At the DFT (PBEsol) level, cubic yttrium(III) fluoride (space group Pm-3m, #221) shows a calculated energy gap of 7.32 eV.
At the DFT (PBE) level, a thin film exposing the (001) face of germanium(IV) oxide (roughly 9 Å in thickness, outermost O sites occupied by Se) shows a work function of 4.98 eV.
According to vdW-DF-cx, beta-TaNO(001) (5.1-Å-thick slab) (remark: doubtful: it includes the strain energy of another functional's geometry) has a surface energy σ of 1.89 J m⁻².
At the revTPSS level, rhombohedral ordered PbSe<sub>0.5</sub>Te<sub>0.5</sub>(11-20) (space group R-3m, #166) (4.4-Å-thick slab) (remark: doubtful: it includes the strain energy of another functional's geometry) shows a surface energy σ of 0.24 J m⁻².
At the PET-OMat-S (machine-learned potential) level, rhombohedral GeSb<sub>2</sub>Se<sub>4</sub> (space group R3m, #160) (remark: doubtful: it includes the strain energy of another functional's geometry) shows an E<sub>f</sub> of -0.23 eV per atom.
At the DFT (PBE) level, monoclinic ordered In<sub>0.5</sub>Ga<sub>0.5</sub>P<sub>0.5</sub>As<sub>0.5</sub>(010) (space group Cm, #8) (4.1-Å-thick slab) shows an electron affinity of 3.61 eV.
According to MS2, the P<sub>N</sub> defect (next to 3 Hf and 3 Ti) in trigonal HfTi<sub>2</sub>CN<sub>2</sub> (space group P3m1, #156) (12.5% P doping) has a mean density of states in a window of roughly ±0.4 eV centred on E<sub>F</sub> of 0.331 states/eV per atom.
At the WC level, 4H-SrMnO3 (space group P63/mmc) (remark: not the ground state) shows a magnetic moment per atom of 0.60 μB per atom.